Simulation summary

Crystal	Space group	Case	Theory	Near-Fermi-level density of states (DOS, window half-width ≈ 0.4 eV) [states/eV per atom]
monoclinic Ta4WTe10	Cm	V_Te× defect (site 10 of 10), 45-atom cell	rVV10	0.742
V15Rh	Pm-3m	neutral Rh-on-V antisite (site 2 of 4), 32-atom cell	MS-B86bl	1.264